r2SCAN meta-GGA predicts that an oxygen interstitial defect in cubic Nb$_{3}$As (space group Pm$\bar{3}$n) has a change of the cell's net moment with one O atom added of 0.00 μB.
r2SCAN meta-GGA predicts that an oxygen interstitial defect in tetragonal Nb$_{5}$MoSb$_{2}$ (space group P4$_{2}$/nnm) has a change of the cell's net moment with one O atom added of 0.00 μB.
r2SCAN meta-GGA gives an oxygen interstitial defect in tetragonal Zr$_{2}$Ge (space group I4/mcm) a change of the cell's net moment with one O atom added of 0.00 μB.
r2SCAN meta-GGA predicts that an oxygen interstitial defect in orthorhombic NbGa$_{2}$ (space group Cmmm) has a change of the cell's net moment with one O atom added of 0.00 μB.
MS2 predicts that an oxygen interstitial defect in A15 Nb$_{3}$Sb has a change of the cell's net moment with one O atom added of 0.00 μB.
r2SCAN meta-GGA predicts that an oxygen interstitial defect in monoclinic Sc$_{3}$Ti$_{3}$N$_{5}$ (space group C2/m) has a change of the cell's net moment with one O atom added of 0.00 μB.